r²SCANh predicts that CuFeSc$_2$O$_5$ (P$\bar{6}$m2, no. 187) has a calculated E$_g$ of 1.56 eV. HSE06+D3 predicts that YMnTe3 (P2/m) has a calculated E$_g$ of 0.56 eV. HSE06 hybrid DFT predicts that Na$_2$RaSiO$_4$ (I$\bar{4}$2m, no. 121) has a calculated E$_g$ of 5.23 eV. r2SCAN meta-GGA predicts that Ag2ScRuO5 (P-1) has a calculated E$_g$ of 0.76 eV. HSE06 hybrid DFT predicts that NbVO5 (Pmn21) has a calculated E$_g$ of 3.26 eV. r²SCAN+rVV10 gives Ag$_4$Se (P2$_1$/m, no. 11) a calculated E$_g$ of 0.00 eV. r2SCAN meta-GGA gives TaNi$_4$CuZn$_2$Al$_2$ (R$\bar{3}$m, no. 166) a calculated E$_g$ of 0.00 eV. r2SCAN meta-GGA gives CoPd$_5$Ge$_3$ (Amm2, no. 38) (no spin) a calculated E$_g$ of 0.00 eV.